{"formula": "V2TcOs", "sg": "Fm-3m", "case": "(311) surface", "xc": "r2SCAN", "surface energy [J/m²]": 3.35}
{"formula": "Ba3ZnON2", "sg": "P4/mmm", "case": "(110) surface, sites: 1", "xc": "the study of adsorption in the RPA (on RPBE's orbitals and r²SCAN+rVV10's structures)", "adsorption energy of CO in the random phase approximation [eV]": -1.36}
{"formula": "K3Ta3O12B2", "sg": "P-62m", "xc": "HSE06", "calculated smallest direct gap [eV]": 4.39, "measured": "band gap = 4.1 eV (powder, solid-state synthesis, later study)"}
{"formula": "Mg8Cd16Zn7CrSe32", "sg": "C2", "xc": "r²SCAN+rVV10", "ΔH_f [eV per atom]": -0.91}
{"formula": "Sc2Ba3O6 (001)", "sg": "I4/mmm", "xc": "r²SCAN+rVV10", "electron affinity χ from a semilocal functional [eV]": 1.75, "ionisation energy I at the semilocal level [eV]": 4.11}
{"formula": "YGG (Ga5Y3O12)", "xc": "PBEsol", "magnetic moment [Bohr magnetons per atom]": 0.00}
{"formula": "orthorhombic Ta2CaO6 (201)", "xc": "r2SCAN", "ionization energy [eV]": 6.25}
{"formula": "VCd16Sn15As24P8", "sg": "P1", "xc": "HSE06", "calculated energy band gap [eV]": 0.78}